First-principles data

Within HSE06, Si_C–Mg_Si in 4H-silicon carbide (space group P6₃mc) (on the quasi-cubic site of C and the quasi-cubic site of Si, net spin 1 μB at charge -1 and 0 μB at charge -2) (remark: the pair isn't bound at some charges) is found to have a generalized coordinate change ΔQ, charge states -1/-2 of 0.80 amu^½ Å and a largest single-atom relaxation between charge states -1 and -2 of 0.06 Å.
Within HSE06, Nᵢ–Bi_Si in silicon-I (overall spin moment 1 μB when the defect charge is +1, 0 μB when it is 0) is found to have a generalized coordinate change ΔQ, charge states +1/0 of 4.15 amu^½ Å and a largest single-atom relaxation between charge states +1 and 0 of 0.23 Å.
Within DD-r²SCAN, Si_Hf–Si_Hf in monoclinic hafnium dioxide (overall spin moment 0 μB when the defect charge is 0, 1 μB when it is -1) (remark: one charge is never the lowest (negative U)) is found to have a generalized coordinate change ΔQ, charge states 0/-1 of 6.61 amu^½ Å and a largest single-atom relaxation between charge states 0 and -1 of 0.81 Å.
C_Si–Al_Si in α-quartz silicon dioxide (overall spin moment 1 μB when the defect charge is 0, 0 μB when it is -1) was studied in HSE06, where its generalized coordinate change ΔQ, charge states 0/-1 equals 5.91 amu^½ Å and its largest single-atom relaxation between charge states 0 and -1 equals 0.68 Å.
Hᵢ–V_O in ordered Hf₀.₅Zr₀.₅O₂ (space group Pc) (on the O sublattice with 2 Hf and 1 Zr neighbours, average bond length 2.11 Å, total magnetization 0 μB for q = +3 and 1 μB for q = +2) was studied in r2SCAN (remark: one charge is never the lowest (negative U); the pair isn't bound at some charges), where its generalized coordinate change ΔQ, charge states +3/+2 equals 3.53 amu^½ Å and its largest single-atom relaxation between charge states +3 and +2 equals 0.23 Å.
Co_Al in wurtzite aluminum nitride (overall spin moment 4 μB when the defect charge is 0, 3 μB when it is -1) was studied in DD-r²SCAN, where its generalized coordinate change ΔQ, charge states 0/-1 equals 0.84 amu^½ Å and its largest single-atom relaxation between charge states 0 and -1 equals 0.10 Å.
Within r2SCAN, P_Si–P_Si in beta-silicon nitride (overall spin moment 0 μB when the defect charge is +2, 1 μB when it is +1) (remark: one charge is never the lowest (negative U); the pair isn't bound at some charges) is found to have a generalized coordinate change ΔQ, charge states +2/+1 of 2.36 amu^½ Å and a largest single-atom relaxation between charge states +2 and +1 of 0.31 Å.
V_Ga–Mg_Ga in beta-gallia (space group C2/m) (4-fold O-coordinated Ga site (mean distance 1.84 Å) and 6-fold O-coordinated Ga site (mean distance 2.00 Å), total magnetic moment 2 μB for q = -2 and 1 μB for q = -3, metastable configuration for q = -3) was studied in r2SCAN (remark: the pair isn't bound at some charges; its two charges lie on unlike sites), where its generalized coordinate change ΔQ, charge states -2/-3 equals 2.30 amu^½ Å and its largest single-atom relaxation between charge states -2 and -3 equals 0.16 Å.